Formula, Space group, System, Theory, Remark, Formation energy E_f [eV]
H6 Mg2 Ru1, No. 225, "neutral Mg_Ru center, 72-atom cell, μ_i = μ_i(pure element)", PBEsol, -, 4.00
AsSe2, -, "neutral Se vacancy (next to 1 As) in a sheet, 30-atom cell, Se-rich", LDA, doubtful: it includes the strain energy of another functional's geometry, 1.33
Ta2MoN3, Pmc21, "neutral N vacancy (next to 4 Mo and 1 Ta), 24-atom cell, from the pure elements", r2SCAN, -, 0.66
F1 O4 V1 Zr1, No. 12, "neutral Zr_V center, 28-atom cell, μ_i = μ_i(pure element)", PBEsol, -, 0.94
ordered Cd1.5Zn0.5SnO4, No. 6, "neutral Zn_Sn center (site 2 of 2), 28-atom cell, μ_i = μ_i(pure element)", PBEsol, -, 4.36
Hf2 Si2 Ti1, No. 127, "neutral v_Si center, 30-atom cell, μ_i = μ_i(pure element)", r2SCAN, -, 3.69
ordered Hf0.75Zr0.25O2, No. 111, "neutral Hf_i center, 24-atom cell, μ_i = μ_i(pure element)", HSE06, doubtful, 5.50
Cu2 Pd1 Y3, No. 123, "neutral v_Y center (next to 4 Cu and 4 Pd), 24-atom cell, μ_i = μ_i(pure element)", r2SCAN+SOC, doubtful: it includes the strain energy of another functional's geometry, 2.20
C1 In1 Nb1 Ta1, No. 187, "neutral Ta_i center, 32-atom cell, μ_i = μ_i(pure element)", HSE06, doubtful: it includes the strain energy of another functional's geometry, 6.83
ordered GeS0.125Se0.875, No. 8, "neutral Ge_Se center (site 3 of 5), 32-atom cell, μ_i = μ_i(pure element)", PET-OMAD-S (machine-learned potential), doubtful: it includes the strain energy of another functional's geometry, 1.96
Al4 Co3 Ir1, No. 123, "neutral Co_Ir center, 32-atom cell, μ_i = μ_i(pure element)", PBEsol, -, 0.70
Au1 Pt3 Si4 Sr2, No. 115, "neutral v_Si center (site 2 of 3), 40-atom cell, μ_i = μ_i(pure element)", r2SCAN, -, 1.34
Pb3 S4 Sn1, No. 166, "neutral Sn_Pb center (site 1 of 2), 32-atom cell, μ_i = μ_i(pure element)", PBEsol, -, 0.19
Pt2 Rh1 Sc1, No. 123, "neutral v_Sc center, 32-atom cell, μ_i = μ_i(pure element)", PET-OMat-S (machine-learned potential), -, 4.86
Ag6 Au1 In2, No. 12, "neutral v_In center, 36-atom cell, μ_i = μ_i(pure element)", LDA, doubtful: it includes the strain energy of another functional's geometry, 2.01
ordered Sr2NBr0.5I0.5, No. 166, "neutral v_Sr center (site 2 of 2), 32-atom cell, μ_i = μ_i(pure element)", BEEF-vdW, doubtful: it includes the strain energy of another functional's geometry, 3.94
Ba1 S8 Ti4, No. 166, "neutral v_Ti center (site 1 of 2), 26-atom cell, μ_i = μ_i(pure element)", HSE06, doubtful: it includes the strain energy of another functional's geometry, 5.76
Pb1 S2 Sn1, No. 156, "neutral H_i center, 36-atom cell, μ_i = μ_i(pure element)", r2SCAN+rVV10, -, 1.17
ordered MgPbSe1.5Te0.5, No. 1, "neutral Mg_Pb center (next to 5 Se and 1 Te), 32-atom cell, μ_i = μ_i(pure element)", PBEsol, -, -1.25
Ni2 Pu1 Si2, No. 139, "neutral v_Ni center, 40-atom cell, μ_i = μ_i(pure element)", PBEsol, -, 1.86
Ni5 Ta2, No. 15, "neutral Ta_i center, 28-atom supercell, Ni-rich conditions", TM, doubtful: it includes the strain energy of another functional's geometry, 6.13
CuAlSnSe4, Imma, "neutral Cu interstitial, 28-atom cell, from the pure elements", MACE-MPA-0 (machine-learned potential), -, 0.42
ordered GaAs0.375Sb0.625, No. 6, "neutral v_Ga center (site 3 of 8), 32-atom cell, μ_i = μ_i(pure element)", r2SCAN, -, 3.21
Fe4NiGa2, R-3m, "neutral C interstitial, 28-atom cell, from the pure elements", PET-OMat-S (machine-learned potential), -, 1.43
Ge3 La2 Mg1 Ni4, No. 115, "neutral Ge_i center, 30-atom cell, μ_i = μ_i(pure element)", r2SCAN+SOC, doubtful: it includes the strain energy of another functional's geometry, 1.07
ZnTiF6, Fm-3m, "neutral Zn vacancy, 32-atom cell, from the pure elements", PBEsol, doubtful: a reported test of magnetic order or of stability may not show what is said of it, 9.66
Mg2Hg4Se3Te3, P1, "neutral Hg vacancy (site 3 of 4), 36-atom cell, from the pure elements", WC, doubtful: it includes the strain energy of another functional's geometry, 2.25
Al1 As1 B3 P3, No. 6, "neutral v_B center (next to 4 P), 32-atom cell, μ_i = μ_i(pure element)", LDA, doubtful: it includes the strain energy of another functional's geometry, 2.17
Ni1 Ti2 W1, No. 123, "neutral Ni_Ti center, 32-atom cell, μ_i = μ_i(pure element)", HSE06, doubtful: it includes the strain energy of another functional's geometry, 1.15
Ag1 S1 Se1 Y1, No. 35, "neutral v_Y center (next to 4 S and 2 Se), 32-atom cell, μ_i = μ_i(pure element)", optB88-vdW, doubtful: it includes the strain energy of another functional's geometry, 7.76
Ir1 Ni1 Si1, No. 129, "neutral Ir_Ni center, 24-atom cell, μ_i = μ_i(pure element)", PBEsol, -, 0.73
AmOBr (americium(III) oxybromide), No. 129, "neutral v_Am center, 24-atom cell, μ_i = μ_i(pure element)", r2SCAN, -, 8.07